First-principles data

titanium silicide (Ti₅Si₃) (P6₃/mcm), silicon on the titanium site, Ti site, Wyckoff position 6g; LAK + defect scattering theory (remark: not checked against measurements; only the initial slope, as a whole at.% may add far less); orientationally averaged specific residual resistivity (dilute limit) 69.8 μΩ cm per at.%
Si₀.₇₅Ge₀.₂₅(001)/SiO₂ interface with Si₀.₇₅Ge₀.₂₅ pseudomorphically strained to Si, Si dangling bond (backed by two Si and one Ge, a model of the Pb1 centre) near the interface, 1.0 Å into the Si0.75Ge0.25 from interface 1, total charge 0, reaction: Si• + HF → Si-F + H; HSE06 (remark: one path at one site in one model; an end point may not be fully relaxed; the path dips below its start; not checked against measurements); relative energy of the initial state (zero: separated neutral dangling bond and HF gas molecule) -0.06 eV
Al(MeCp) adsorbed on Al/Sc-terminated Al3Sc(111); r²SCAN+rVV10//rev-vdW-DF2 (remark: the same calculation in rev-vdW-DF2 missed its lab check on binding energies); ΔG of adsorption at 200 °C and a pressure of 10 Pa, harmonic adsorbate model -0.96 eV; ΔG of adsorption at 300 °C and a pressure of 10 Pa, harmonic adsorbate model -0.70 eV; ΔG of adsorption at 400 °C and a pressure of 10 Pa, harmonic adsorbate model -0.45 eV
HF-induced Zr–N bond rupture in the oxidized zirconium nitride surface model Zr(OH)₃-NH₂ under aqueous conditions, 1 M etchant, 3 more waters treated explicitly, bond from the metal to the incoming group forms first; B3LYP-D4/C-PCM (remark: this method missed its lab check; the metal has fewer neighbors than in many solids, so may react far more easily than its film; the metal may hold too few waters; ωB97M-V's barriers on metals are below measured ones); ΔG at 25 °C from the lower to the upper of the two points defining the ωB97M-V barrier 49.3 kJ mol⁻¹
clean (0001) face of Al₂O₃ in the alpha phase, surface Al atom (bonded to 3 O, and to O of the adsorbate; 0.4 Å above the adsorbate-free surface's top heavy atom) beside intact adsorbed AlMe2(OiPr), adsorbed at an areal density of 0.73/nm²; PBEsol ΔSCF on r²SCAN+rVV10 geometries (remark: its lab check passed, but had no case like this; at best metastable, as a reacted form is lower); Al 2p3/2 core-level shift with respect to the substrate line 0.27 eV
a 3-layer stack of MoS2 in AbA BcB AbA stacking, sites lettered from the bottom, anions in capitals; optB86b-vdW (remark: not checked against measurements); valence band edge E_v relative to the vacuum above the top surface -5.526 eV; energy of the conduction band bottom with the top-side vacuum level set to zero -4.423 eV
second intermediate (Int2) for HF₂⁻ attack on SiF₃-OSiH₃ (a cluster representing SiO₂) leading to Si–O bond rupture in water, 3 further explicit waters, etchant at 1 mol/L, associative path; at this point: adduct; B3LYP-D4/C-PCM; Si–O distance to the leaving group 1.797 Å
clean AlAs(110), band of the bend of AsH bonded to three Al (the higher in wavenumber of 2 such; one mode per cell) at the reacting site after the step AsH2C(CH3)3(g) → AsHC(CH3)3* + H* (at two bonded surface atoms (bare Al and bare As)), 1.4 nm² cell; r²SCAN+rVV10 (remark: the product may have lower forms); harm. freq. 578 cm-1; ν̃_harm with H replaced by ²H 420 cm-1
hydrogenated amorphous silicon carbonitride (a-SiCN:H, 39 at.% H, Si₃₆N₂₂C₂₈H₅₄ cell), reaction Si-CH3 + CH3OH → Si-OCH3 + CH4 of one molecule with one Si-CH3 bond, for cleavage of one typical 1.87 Å bond between the attacked Si center with 1 H and 3 C ligands and a leaving C connected to 3 H and 1 Si at 105, 113 and 114 degrees to that bond; PBE0-D3(BJ) on r²SCAN+rVV10 geometries (remark: barely checked against measurements; the glass is a bond-switching model; probably about 0.2 eV too low, to judge by coupled cluster on molecules); TS energy (relative to the isolated molecule and bare glass) 1.97 eV; E_act with respect to the molecule's most favorable state next to the bond 2.63 eV
gas-phase electron-impact dissociative ionization GaBr + e⁻ → Br⁺ + Ga + 2e⁻; PBE0-D3(BJ)//ωB97X-D3(BJ) (remark: not checked against measurements); thermochemical onset at 0 K 15.92 eV
bare (0001)-oriented β-Si₃N₄ surface, surface N atom (bonded to 2 Si, and to C of the adsorbate; 0.3 Å below the adsorbate-free surface's top heavy atom; one of 2 alike) beside intact adsorbed aniline, adsorbed at an areal density of 0.67/nm²; PBEsol ΔSCF on r²SCAN+rVV10 geometries (remark: its lab check passed, but had no case like this; the surface is metastable, as it has a lower form); N 1s XPS binding energy referred to the vacuum level of the surface before adsorption and calibrated to a single measured peak 403.15 eV; N 1s core-level shift with respect to the substrate line 0.34 eV
gas-phase dissociation W(OMe) → W + OCH3; r²SCAN-D4//ωB97X-D3(BJ) (remark: not checked against measurements; includes a large, rough spin-orbit shift; a ground state's spin is unsure); bond dissociation energy (BDE) at 0 K 3.49 eV